{"formula": "GaN", "case": "Sc at the Ga position complexed with a Ga vacancy defect, charge -2, spin 1/2, about C1 symmetry, nucleus: N with 3 Ga at 1.92 to 1.93 Å, with the most spin", "xc": "r²SCAN on HSE06 geometries", "remark": "in a test radical the isotropic part was over 25% off the all-electron value", "isotropic part of the nitrogen-14 hyperfine tensor [MHz]": 60.9, "¹⁴N anisotropic hyperfine constant b (A∥ = a + 2b) [MHz]": 36.8}
{"formula": "hexagonal BN", "case": "B vacancy defect, at the measured lattice, charge 0, spin 1/2, about C2v symmetry, nucleus: N with 3 B at 1.44 to 1.45 Å, 2.38 Å from the atom with the most spin, mean of 4 alike", "xc": "DFT-HSE06", "remark": "may be spin-contaminated", "isotropic part of the nitrogen-14 hyperfine tensor [MHz]": 12.9, "¹⁴N anisotropic hyperfine constant b (A∥ = a + 2b) [MHz]": 2.72, "Voronoi atomic spin population ρ [electrons]": 0.042, "site-projected net spin of s character (PAW sphere) [electrons]": 0.005, "PAW-sphere p spin population of the atom [electrons]": 0.032}
{"formula": "wurtzite AlN", "sg": "P63mc", "case": "C on N's site next to Zn on Al's site, charge -1, spin 1/2, about C3v symmetry, nucleus: N with 4 Al at 1.88 to 1.92 Å, 2.97 Å from the atom with the most spin, mean of 3 alike", "xc": "PBEsol on HSE06 geometries", "isotropic part of the nitrogen-14 hyperfine tensor [MHz]": 4.88, "¹⁴N anisotropic hyperfine constant b (A∥ = a + 2b) [MHz]": 2.01, "CQ(¹⁴N) [MHz]": 0.10, "Voronoi atomic spin population ρ [electrons]": 0.038}
{"formula": "monoclinic HfO₂", "case": "Ca at the Hf position complexed with N at the O position, charge +1, spin 1, on the O site with 3 Hf at a mean 2.08 Å, about C1 symmetry, nucleus: N with 1 O at 1.26 Å, 2 Hf at 2.30 to 2.93 Å and 1 Ca at 2.37 Å, part of the defect and with the most spin", "xc": "r²SCAN on HSE06 geometries", "remark": "in a test radical the isotropic part was over 25% off the all-electron value", "isotropic part of the nitrogen-14 hyperfine tensor [MHz]": 42.0, "¹⁴N anisotropic hyperfine constant b (A∥ = a + 2b) [MHz]": -19.1}
{"formula": "beta-Si3N4", "sg": "P63/m", "case": "interstitial Rh, charge +2, spin 1/2, about Ci symmetry, nucleus: N with 3 Si at 1.78 to 1.80 Å and 1 Rh at 2.29 Å, 2.29 Å from the atom with the most spin, mean of 2 alike, the higher in isotropic coupling's size of 2 such", "xc": "PBEsol on HSE06 geometries", "isotropic part of the nitrogen-14 hyperfine tensor [MHz]": 4.18, "¹⁴N anisotropic hyperfine constant b (A∥ = a + 2b) [MHz]": 0.79, "CQ(¹⁴N) [MHz]": 0.73, "Voronoi atomic spin population ρ [electrons]": 0.010}
{"formula": "cassiterite (SnO₂)", "case": "Al at the Sn position complexed with N at the O position, charge -1, spin 1/2, about C2v symmetry, nucleus: N with 1 Al at 2.03 Å and 2 Sn at 2.11 Å, part of the defect and with the most spin", "xc": "PBEsol on HSE06 geometries", "isotropic part of the nitrogen-14 hyperfine tensor [MHz]": 21.1, "¹⁴N anisotropic hyperfine constant b (A∥ = a + 2b) [MHz]": 37.8, "CQ(¹⁴N) [MHz]": 3.76, "Voronoi atomic spin population ρ [electrons]": 0.866}
{"formula": "cubic In₂O₃", "case": "N at the O position, charge +2, spin 1/2, about C1 symmetry, nucleus: N with 1 O at 1.39 Å and 3 In at 2.29 to 2.32 Å, part of the defect and with the most spin", "xc": "DD-PBE0 on HSE06 geometries", "isotropic part of the nitrogen-14 hyperfine tensor [MHz]": 25.5, "¹⁴N anisotropic hyperfine constant b (A∥ = a + 2b) [MHz]": 33.4, "CQ(¹⁴N) [MHz]": -6.54, "Voronoi atomic spin population ρ [electrons]": 0.642}
{"formula": "sinoite (Si₂N₂O)", "case": "Sc at the Si position, charge +1, spin 1, about C1 symmetry, nucleus: N with 2 Si at 1.75 to 1.76 Å and 1 Sc at 2.17 Å, with the most spin", "xc": "DFT-HSE06", "isotropic part of the nitrogen-14 hyperfine tensor [MHz]": 12.7, "¹⁴N anisotropic hyperfine constant b (A∥ = a + 2b) [MHz]": 18.4, "CQ(¹⁴N) [MHz]": 4.89, "asymmetry parameter of the electric-field-gradient (EFG) tensor": 0.46, "Voronoi atomic spin population ρ [electrons]": 0.805, "site-projected net spin of s character (PAW sphere) [electrons]": 0.019}
{"formula": "InP", "case": "N at the P position complexed with O at the P position, charge 0, spin 1/2, about Cs symmetry, nucleus: N with 4 In at 2.23 to 2.25 Å, part of the defect, 2.25 Å from the atom with the most spin", "xc": "DFT-HSE06", "isotropic part of the nitrogen-14 hyperfine tensor [MHz]": 47.4, "¹⁴N anisotropic hyperfine constant b (A∥ = a + 2b) [MHz]": 3.57, "CQ(¹⁴N) [MHz]": -0.31, "asymmetry parameter of the electric-field-gradient (EFG) tensor": 0.50, "Voronoi atomic spin population ρ [electrons]": 0.095, "site-projected net spin of s character (PAW sphere) [electrons]": 0.016}
{"formula": "cubic diamond (C)", "case": "N at a substitutional site complexed with S at a substitutional site, charge 0, spin 1/2, about Cs symmetry, nucleus: N with 3 C at 1.44 to 1.45 Å, part of the defect, 2.13 Å from the atom with the most spin", "xc": "DFT-HSE06", "remark": "this charge is never the stable one", "isotropic part of the nitrogen-14 hyperfine tensor [MHz]": 0.44, "¹⁴N anisotropic hyperfine constant b (A∥ = a + 2b) [MHz]": 0.61, "CQ(¹⁴N) [MHz]": -8.56, "asymmetry parameter of the electric-field-gradient (EFG) tensor": 0.02, "Voronoi atomic spin population ρ [electrons]": 0.017, "PAW-sphere p spin population of the atom [electrons]": 0.007}